First-principles data

Calculations on cubic V4SiSe4S4 in F-43m, #216 with r2SCAN (remark: the magnetic order is undecided) yield a magnetization M of 0.00 μB per atom.
Calculations on tetragonal VFeSbO6 in P42nm, #102 with r2SCAN+U yield a magnetization M of 0.00 μB per atom.